BrI2Pt (C2/c) / PET-OMat-S+D3(BJ) (machine-learned potential) / v_t (polycrystal) 1.306 km/s / Debye temperature from elastic constants 138.2 K